* HfTi2Ni4Sb4 (space group I-42m), (001) surface, ending in half a plane of Ni over HfSb2, from the bulk band edges: r2SCAN ionization potential 4.63 eV
* AgIn0.367Al0.633O2 (space group R-3m), random alloy: r2SCAN mixing energy 43.4 meV/atom, interaction parameter 0.748 eV per shared site, density 6.72 g/cm³, volume above Vegard's law -0.1 %